crystal, symmetry, method, remark, volume per atom [Å³/atom]
Ag4TeSeS6, P1, PET-MAD-S 1.6 (machine-learned potential), -, 23.4
Zr2O, P42/mnm, SevenNet-0 (machine-learned potential), doubtful: it relaxed to a cell whose proportions differ from the given one's by over 8%, 16.7